Simulation summary

compound & symmetry & theory & remark & result \\
\hline
H$_4$Mn$_7$O$_{24}$P$_6$ & P-1 & r²SCAN+U & - & elastic modulus c$_{44}$ 46.2 GPa; elastic modulus c$_{55}$ 36.1 GPa; elastic modulus c$_{66}$ 34.3 GPa; elastic modulus c$_{14}$ -7.2 GPa; elastic modulus c$_{15}$ -6.4 GPa; elastic modulus c$_{16}$ 9.5 GPa \\
Ti2NiPdCu2In2 & P-4m2 & DFT (r2SCAN) & - & elastic modulus c$_{11}$ 233 GPa; elastic modulus c$_{12}$ 73.0 GPa; elastic modulus c$_{13}$ 137 GPa; elastic modulus c$_{33}$ 170 GPa; elastic modulus c$_{44}$ 81.7 GPa; elastic modulus c$_{66}$ 20.9 GPa \\
Ca2FeAl2HSi4BO16 & P-1 & r²SCAN+U & - & elastic modulus c$_{45}$ 2.5 GPa; elastic modulus c$_{46}$ 8.6 GPa; elastic modulus c$_{56}$ 7.7 GPa \\
La12Cu6O25 & C2 & DFT (r2SCAN) & - & elastic modulus c$_{46}$ -0.5 GPa \\
AuPt$_2$V & P4/mmm & DFT (r2SCAN) & - & elastic modulus c$_{11}$ 355 GPa; elastic modulus c$_{12}$ 116 GPa; elastic modulus c$_{13}$ 146 GPa; elastic modulus c$_{33}$ 254 GPa; elastic modulus c$_{44}$ 54.6 GPa; elastic modulus c$_{66}$ 43.7 GPa \\
Al$_6$O$_{12}$SeSr$_4$ & I-43m & DFT (r2SCAN) & - & elastic modulus c$_{11}$ 122 GPa; elastic modulus c$_{12}$ 71.2 GPa; elastic modulus c$_{44}$ 42.8 GPa \\
In$_4$La$_4$Y$_3$ & Immm & DFT (r2SCAN) & - & elastic modulus c$_{44}$ 30.6 GPa; elastic modulus c$_{55}$ 18.0 GPa; elastic modulus c$_{66}$ 21.1 GPa \\
6H-Ba$_3$FeIr$_2$O$_9$ & - & r²SCAN+U & - & elastic modulus c$_{11}$ 230 GPa; elastic modulus c$_{12}$ 90.2 GPa; elastic modulus c$_{13}$ 88.2 GPa; elastic modulus c$_{33}$ 247 GPa; elastic modulus c$_{44}$ 43.3 GPa \\
Pt$_6$ScTa & P4/mmm & DFT (r2SCAN) & - & elastic modulus c$_{11}$ 375 GPa; elastic modulus c$_{12}$ 186 GPa; elastic modulus c$_{13}$ 184 GPa; elastic modulus c$_{33}$ 368 GPa; elastic modulus c$_{44}$ 136 GPa; elastic modulus c$_{66}$ 141 GPa \\
LiBa3Ir2O9 & P63/mmc & DFT (r2SCAN) & - & elastic modulus c$_{11}$ 158 GPa; elastic modulus c$_{12}$ 63.3 GPa; elastic modulus c$_{13}$ 49.0 GPa; elastic modulus c$_{33}$ 166 GPa; elastic modulus c$_{44}$ 27.7 GPa \\
SrAg8Ga4 & I4/mmm & DFT (r2SCAN) & - & elastic modulus c$_{11}$ 139 GPa; elastic modulus c$_{12}$ 52.5 GPa; elastic modulus c$_{13}$ 58.0 GPa; elastic modulus c$_{33}$ 137 GPa; elastic modulus c$_{44}$ 8.9 GPa; elastic modulus c$_{66}$ 21.9 GPa \\
FeMo2Se4 & P-1 & DFT (r2SCAN) & - & elastic modulus c$_{45}$ 1.3 GPa; elastic modulus c$_{46}$ -0.7 GPa; elastic modulus c$_{56}$ -0.6 GPa \\
BaGe$_3$Rh & I4mm & DFT (r2SCAN) & - & elastic modulus c$_{11}$ 139 GPa; elastic modulus c$_{12}$ 56.8 GPa; elastic modulus c$_{13}$ 57.3 GPa; elastic modulus c$_{33}$ 147 GPa; elastic modulus c$_{44}$ 41.8 GPa; elastic modulus c$_{66}$ 44.7 GPa \\
Ba$_3$Bi$_2$O & Pbam & r²SCAN+rVV10 & - & elastic modulus c$_{44}$ 21.2 GPa; elastic modulus c$_{55}$ 24.8 GPa; elastic modulus c$_{66}$ 18.4 GPa \\
Pt$_2$RhTi & P4/mmm & DFT (r2SCAN) & - & elastic modulus c$_{11}$ 398 GPa; elastic modulus c$_{12}$ 196 GPa; elastic modulus c$_{13}$ 192 GPa; elastic modulus c$_{33}$ 392 GPa; elastic modulus c$_{44}$ 161 GPa; elastic modulus c$_{66}$ 166 GPa \\
Ir$_2$LaTiZn & I-4m2 & DFT (r2SCAN) & - & elastic modulus c$_{11}$ 176 GPa; elastic modulus c$_{12}$ 101 GPa; elastic modulus c$_{13}$ 126 GPa; elastic modulus c$_{33}$ 206 GPa; elastic modulus c$_{44}$ 17.4 GPa; elastic modulus c$_{66}$ 42.7 GPa \\
Al$_2$Pt$_3$Zr & P6$_3$/mmc & DFT (r2SCAN) & - & elastic modulus c$_{11}$ 320 GPa; elastic modulus c$_{12}$ 156 GPa; elastic modulus c$_{13}$ 121 GPa; elastic modulus c$_{33}$ 277 GPa; elastic modulus c$_{44}$ 62.3 GPa \\
Ba$_3$Cd$_2$Sb$_4$ & C2/m & r²SCAN+rVV10 & - & elastic modulus c$_{46}$ 5.2 GPa \\
Co$_3$Ge$_4$La$_2$Ru & P-4m2 & DFT (r2SCAN) & - & elastic modulus c$_{11}$ 215 GPa; elastic modulus c$_{12}$ 71.1 GPa; elastic modulus c$_{13}$ 76.5 GPa; elastic modulus c$_{33}$ 149 GPa; elastic modulus c$_{44}$ 76.5 GPa; elastic modulus c$_{66}$ 78.8 GPa \\
YAgS2 & Pnma & DFT (r2SCAN) & - & elastic modulus c$_{11}$ 123 GPa; elastic modulus c$_{12}$ 46.0 GPa; elastic modulus c$_{13}$ 61.6 GPa; elastic modulus c$_{22}$ 161 GPa; elastic modulus c$_{23}$ 46.1 GPa; elastic modulus c$_{33}$ 113 GPa \\
B$_2$ClO$_4$Pr & P-1 & DFT (r2SCAN) & - & elastic modulus c$_{24}$ -14.0 GPa; elastic modulus c$_{25}$ -2.1 GPa; elastic modulus c$_{26}$ -4.8 GPa; elastic modulus c$_{34}$ 3.2 GPa; elastic modulus c$_{35}$ -0.5 GPa; elastic modulus c$_{36}$ 11.2 GPa \\
Ga$_3$Ge$_2$Ni$_5$ & Cmcm & DFT (r2SCAN) & - & elastic modulus c$_{44}$ 76.3 GPa; elastic modulus c$_{55}$ 79.1 GPa; elastic modulus c$_{66}$ 79.6 GPa \\
Mg$_3$Pd$_5$ & Cmmm & DFT (r2SCAN) & - & elastic modulus c$_{11}$ 140 GPa; elastic modulus c$_{12}$ 118 GPa; elastic modulus c$_{13}$ 108 GPa; elastic modulus c$_{22}$ 175 GPa; elastic modulus c$_{23}$ 81.3 GPa; elastic modulus c$_{33}$ 176 GPa \\
In4Bi5 & C2/m & r²SCAN+rVV10 & - & elastic modulus c$_{46}$ 13.7 GPa \\
Mg4ZnIn5 & P-1 & DFT (r2SCAN) & - & elastic modulus c$_{44}$ 15.2 GPa; elastic modulus c$_{55}$ 16.2 GPa; elastic modulus c$_{66}$ 18.9 GPa; elastic modulus c$_{14}$ -3.5 GPa; elastic modulus c$_{15}$ -2.1 GPa; elastic modulus c$_{16}$ 4.6 GPa \\
AlGa$_5$Mg$_6$ & Immm & DFT (r2SCAN) & - & elastic modulus c$_{11}$ 100 GPa; elastic modulus c$_{12}$ 38.3 GPa; elastic modulus c$_{13}$ 27.6 GPa; elastic modulus c$_{22}$ 105 GPa; elastic modulus c$_{23}$ 36.1 GPa; elastic modulus c$_{33}$ 94.8 GPa \\
BaMnS$_3$ & P6$_3$/mmc & DFT (r2SCAN) & elastically unstable & elastic modulus c$_{11}$ 89.3 GPa; elastic modulus c$_{12}$ 31.0 GPa; elastic modulus c$_{13}$ 21.9 GPa; elastic modulus c$_{33}$ 108 GPa; elastic modulus c$_{44}$ -4.2 GPa \\
Pd8Al2Si & C2/m & DFT (r2SCAN) & - & elastic modulus c$_{44}$ 63.9 GPa; elastic modulus c$_{55}$ 39.1 GPa; elastic modulus c$_{66}$ 58.6 GPa; elastic modulus c$_{15}$ -16.7 GPa; elastic modulus c$_{25}$ 20.5 GPa; elastic modulus c$_{35}$ -4.1 GPa \\
CrMg$_{14}$MnO$_{16}$ & Pmmm & r²SCAN+U & - & elastic modulus c$_{11}$ 287 GPa; elastic modulus c$_{12}$ 105 GPa; elastic modulus c$_{13}$ 117 GPa; elastic modulus c$_{22}$ 316 GPa; elastic modulus c$_{23}$ 91.0 GPa; elastic modulus c$_{33}$ 265 GPa \\
Ag$_2$O$_7$W$_2$ & P-1 & DFT (r2SCAN) & - & elastic modulus c$_{45}$ 10.0 GPa; elastic modulus c$_{46}$ -0.7 GPa; elastic modulus c$_{56}$ 6.6 GPa \\
AuBaZn$_3$ & I4mm & DFT (r2SCAN) & - & elastic modulus c$_{11}$ 82.4 GPa; elastic modulus c$_{12}$ 34.5 GPa; elastic modulus c$_{13}$ 52.4 GPa; elastic modulus c$_{33}$ 62.4 GPa; elastic modulus c$_{44}$ 21.5 GPa; elastic modulus c$_{66}$ 3.5 GPa \\
Co$_2$LaTi$_2$ & I4/mmm & DFT (r2SCAN) & - & elastic modulus c$_{11}$ 157 GPa; elastic modulus c$_{12}$ 108 GPa; elastic modulus c$_{13}$ 87.7 GPa; elastic modulus c$_{33}$ 128 GPa; elastic modulus c$_{44}$ 12.8 GPa; elastic modulus c$_{66}$ 41.7 GPa \\